Simulation summary

| crystal | symmetry | functional | remark | net spin moment [μ_B/atom] |
|---|---|---|---|---|
| calcium borophosphate | P3$_{1}$21, trigonal | DFT (r2SCAN) | - | 0.00 |
| β-Y$_{5}$Mg$_{24}$ | - | DFT (r2SCAN) | the magnetic order is undecided | 0.02 |
| NaAgF4 | I4/mcm | DFT (r2SCAN) | - | 0.00 |
| Zr$_{2}$Ni$_{12}$P$_{7}$ (zirconium nickel phosphide) | P$\bar{6}$, hexagonal | DFT (r2SCAN) | - | 0.00 |
| CuScSeS | P3m1, trigonal | DFT (r2SCAN) | - | 0.00 |
| La$_{2}$NCl | R$\bar{3}$m, rhombohedral | DFT (r2SCAN) | - | 0.00 |
| CuMnP$_{2}$Se$_{6}$ | C2, monoclinic | r²SCAN+rVV10 | - | 0.40 |
| Sc$_{3}$CrC$_{4}$ (scandium chromium carbide) | Immm, orthorhombic | DFT (r2SCAN) | - | 0.00 |